GeSiO4 [Cmmm] was studied in MACE-MPA-0 (machine-learned potential), where its bulk modulus K equals 246 GPa.

CaCuSe$_{2}$ [No. 123] was studied in DFT (r2SCAN), where its bulk modulus K equals 56 GPa.

MnRuCo$_{2}$Sn$_{2}$ [No. 164] was studied in PET-OMat-S (machine-learned potential), where its bulk modulus K equals 161 GPa.

Experiment gives PbZr0.5Ti0.5O3 (alloy) a bulk modulus of 76 GPa (ceramic, sample possibly porous). Within DFT-PBEsol, ordered PbZr$_{0.5}$Ti$_{0.5}$O$_{3}$ [No. 160] is found to have a bulk modulus K of 133 GPa.

V$_{2}$HfSi [No. 225] was studied in PET-OMat-S (machine-learned potential), where its bulk modulus K equals 143 GPa.

ordered InAs$_{0.25}$Sb$_{0.75}$ [No. 215] was studied in PET-OMat-S (machine-learned potential), where its bulk modulus K equals 37 GPa.

Within PET-MAD-S 1.6 (machine-learned potential), GaAl$_{3}$In$_{2}$N$_{6}$ [No. 156] is found to have a bulk modulus K of 179 GPa.

Within DFT-PBEsol, Cs$_{2}$PtH$_{6}$ [No. 225] is found to have a bulk modulus K of 14 GPa.

Within PBE+D3, Al3As2P [P3m1] is found to have a bulk modulus K of 74 GPa.

Ni3Si [Pm-3m] was studied in DFT-PBEsol, where its bulk modulus K equals 239 GPa.

CoCu$_{2}$Al$_{3}$ [No. 123] was studied in PET-OMat-S (machine-learned potential), where its bulk modulus K equals 134 GPa.

Within r2SCAN+rVV10, InGaP2 [P3m1] is found to have a bulk modulus K of 77 GPa.

Pt$_{3}$Ni$_{3}$Pb$_{2}$ [No. 115] was studied in PET-OMat-S (machine-learned potential), where its bulk modulus K equals 155 GPa.

LiAgS [No. 216] was studied in DFT (LDA), where its bulk modulus K equals 69 GPa.

In$_{3}$Ga$_{2}$AlP$_{6}$ [No. 156] was studied in PET-OMat-S (machine-learned potential), where its bulk modulus K equals 67 GPa.

ordered Al$_{0.5}$In$_{0.5}$N [No. 123] (with the lattice vectors of ScInN$_{2}$) was studied in DFT-PBE, where its bulk modulus K equals 111 GPa.

Within DFT-PBEsol, InCd$_{3}$ [No. 221] (with the lattice vectors of NbCd$_{3}$) is found to have a bulk modulus K of 122 GPa.

TiAl$_{2}$ [No. 65] was studied in DFT-PBEsol, where its bulk modulus K equals 115 GPa.

Within PET-OMat-S (machine-learned potential), Fe$_{5}$Ni [No. 187] is found to have a bulk modulus K of 131 GPa.

Within r2SCAN+D3(BJ), ordered GaAs$_{0.5}$Sb$_{0.5}$ [No. 115] (with the lattice vectors of In$_{2}$AsSb) is found to have a bulk modulus K of 20 GPa.

Within SevenNet-0+D3(BJ) (machine-learned potential), ZnIn$_{2}$Se$_{4}$ (zinc indium selenide) [No. 39] is found to have a bulk modulus K of 35 GPa.

Within MACE-MPA-0 (machine-learned potential), ReMoO$_{6}$ [No. 128] is found to have a bulk modulus K of 196 GPa.

Within GFN1-xTB (tight binding), Al$_{3}$P$_{2}$As [No. 156] is found to have a bulk modulus K of 69 GPa.

Within PET-MAD-S 1.6+D3(BJ) (machine-learned potential), HfZr$_{2}$S$_{3}$Se$_{3}$ [No. 156] is found to have a bulk modulus K of 37 GPa.